First-principles data

Within transition-state theory with Eckart tunneling on PW6B95-D3(BJ)//ωB97X-D3(BJ), the gas-phase abstraction TiCl4 + H → TiCl3 + HCl (remark: not checked against measurements) is found to have a base-10 logarithm of the limiting high-pressure rate constant k∞ in cm³ molecule⁻¹ s⁻¹ at 100 °C of -12.4, a base-10 logarithm of the limiting high-pressure rate constant k∞ in cm³ molecule⁻¹ s⁻¹ at 200 °C of -11.9, a base-10 logarithm of the limiting high-pressure rate constant k∞ in cm³ molecule⁻¹ s⁻¹ at 300 °C of -11.5 and a base-10 logarithm of the limiting high-pressure rate constant k∞ in cm³ molecule⁻¹ s⁻¹ at 400 °C of -11.1.
Within DFT (r2SCAN), a pair of Ti atoms, each substituting for Al, in NiAl in Pm-3m (CsCl-type structure, 108-site supercell, pair separation 4.04 Å, lattice-site separation 4.05 Å, 2 shared host neighbors) is found to have a change in total relaxation volume on association of the two defects of 0.1 Å³, a greatest distance moved by a host atom of 0.03 angstrom, a net Bader charge of titanium of 1.38 e, a minimum Ti-Ni distance of 2.48 angstrom and an off-centre shift of titanium relative to its lattice site of 0.00 angstrom.
a substitutional fluorine impurity (F_O) in amorphous In-Ga-Zn-O of composition In:Ga:Zn = 3:1:1 (O site initially coordinated by four In (2.10, 2.18, 2.23, 2.40 Å), Fermi level at the CBM, chemical potentials from ½F2 and ½O2) was studied in DD-PBE0 (remark: a learned potential made the glass; not checked against measurements; one site in one model), where its E_f (q = +1) equals -0.57 eV and its E_f (q = -1) equals 1.27 eV.
Within DFT (r2SCAN), O-vacancy defect near the interface of an amorphous HfO2 film on amorphous InGa3Zn2O8 (z = 4.1 Å into a-InGa3Zn2O8 (z = 0 at interface 1), bonding neighbors: 1 Ga, 2 In) (remark: one site in one model; a nearby site is lower; a lower structure may be missing; the same calculation in HSE06 missed its lab check) is found to have a U_eff = E(q+1) + E(q−1) − 2E(q) at q = +1 of 0.03 eV.
Within RPBE, the Mo monomer on Co(0001) with a quarter of the first-layer atoms replaced by Zr (remark: the same calculation in r2SCAN+rVV10 missed its lab check on metal adatoms; functionals disagree on its spin; the added element's arrangement is assumed) is found to have an atomic adsorption energy with respect to the isolated atom (negative means binding) of -3.999 eV.
Within PBEsol ΔSCF on r2SCAN+rVV10 geometries, an O atom (in C3H6O2; bonded to C, and to Si of the surface) of reacted EtCOOH (inserted into a surface Si-Si bond) on OH/H-terminated Si(100)-(2×1) (one of each per dimer, all OH on the same side of the dimer row) (at a coverage of 0.85/nm²) (remark: other products may be lower) is found to have an O 1s binding energy (referenced to the vacuum level of the adsorbate-free surface, calibrated to one measured line) of 536.41 eV.
the gas-phase ion-pair formation e⁻ + MoO2(NEt2) → MoO2⁻ + NEt2⁺ (rearranged) + e⁻ was studied in r2SCAN-D4//ωB97X-D3(BJ) (remark: not checked against measurements), where its 0 K thermochemical threshold energy equals 7.07 eV.
Within ωB97M-V/SMD//B3LYP-D4, silicon nitride Si-N hydrolysis (aqueous, H2PO4⁻-assisted, cluster model Si(NH2)3-NHSiH3) (associative pathway, 3 additional explicit waters, etchant concentration 1 mol/L) (remark: this method missed its lab check; another path, with a much lower barrier, may be taken instead; ωB97M-V's Si-N barriers are far below those from measured etch rates) is found to have an overall free-energy barrier ΔG‡ (25 °C, largest climb from the reactants or any earlier minimum) of 35.8 kJ/mol, a base-10 logarithm of the per-bond Eyring rate in s⁻¹ at 25 °C and an etchant concentration of 1 mol L⁻¹ of 6.5 and a log10 k_Eyring (second order, per bond, k in L mol⁻¹ s⁻¹, dilute limit, 25 °C) of 6.5.
Within transition-state theory with Eckart tunneling on CCSD(T)//ωB97X-D3(BJ), the reaction of BCl3 with CH3CH(CH3)OH to form BCl2OCH(CH3)2 and HCl in the gas phase (remark: the same calculation in ωB97M-V missed its lab check on rates) is found to have a base-10 logarithm of the limiting high-pressure rate constant k∞ in cm³ molecule⁻¹ s⁻¹ at 100 °C of -17.7, a base-10 logarithm of the limiting high-pressure rate constant k∞ in cm³ molecule⁻¹ s⁻¹ at 200 °C of -17.1, a base-10 logarithm of the limiting high-pressure rate constant k∞ in cm³ molecule⁻¹ s⁻¹ at 300 °C of -16.7 and a base-10 logarithm of the limiting high-pressure rate constant k∞ in cm³ molecule⁻¹ s⁻¹ at 400 °C of -16.4.
Within DFT (r2SCAN), a freestanding 0.75-nm-thick (110)-oriented thin film of CoSi2 in Fm-3m (slab of 4 atomic layers, ordered F adlayer (5 atoms/nm²) on the top surface) is found to have a density of states at the Fermi energy per conductor atom of 0.452 states/(eV atom).
Pca2_1 HfO2:(La,Gd) with 6.25% La and 6.25% Gd on the cation sublattice and 3.12% charge-compensating V_O on the O sublattice (σ = 0, single SQS configuration, Hf28La2Gd2O62) was studied in DFT-PBEsol (remark: not checked against measurements), where its mean electronic dielectric constant equals 5.03.
Within DFT (r2SCAN), phosphorus on the germanium site in rutile GeO2 in P4_2/mnm (q = +1) is found to have a minimum principal value of the onsite force-constant tensor Φii of the phosphorus atom of 20.4 eV/Å², an on-site IFC of P (intermediate axis) of 30.3 eV/Å² and a maximum principal value of the onsite force-constant tensor Φii of the phosphorus atom of 38.5 eV/Å².
a 4-layer stack of H-MoTe2 in AbA BcB CbC BaB stacking (site order: bottom to top, uppercase = anion) was studied in r2SCAN+rVV10 (remark: not checked against measurements), where its vacuum-aligned VBM at Γ (upper-side vacuum) equals -5.041 eV, its layer-projected weight of the valence band maximum (VBM) on layer 1 from the bottom equals 5 %, its layer-projected weight of the valence band maximum (VBM) on layer 2 from the bottom equals 34 %, its layer-projected weight of the valence band maximum (VBM) on layer 3 from the bottom equals 47 %, its layer-projected weight of the valence band maximum (VBM) on layer 4 from the bottom equals 14 % and its vacuum-aligned CBM at fractional position 0.60 along Γ→K (top-side vacuum reference) equals -4.038 eV.
N at the Σ11 (113)[1-10] symmetric tilt grain boundary of fcc Rh (one solute per 0.84 nm² of boundary area) was studied in DFT-PBEsol (remark: the same calculation in r2SCAN missed its lab check), where its E_seg at the most stable segregation site, relative to an interstitial site in bulk Rh (negative if bound) equals -0.44 eV.
Within optB88-vdW//rev-vdW-DF2, CH3C(O)CC(CH3)O adsorbed on Al-terminated RuAl(100) (remark: the same calculation in rev-vdW-DF2 missed its lab check) is found to have a formation energy E_f with respect to gaseous CH4, H2O and H2 of 2.69 eV.
Within RPBE//rev-vdW-DF2, the reaction Al(CH3)3Cl* + TiCpCl2* → Ti(CH3)CpCl2* + Al(CH3)2Cl* on Al-terminated γ-TiAl(110) (remark: this method puts whole depositions too far uphill; may include the slab's own magnetism) is found to have a reaction energy at infinite separation of the adsorbed species of 0.59 eV.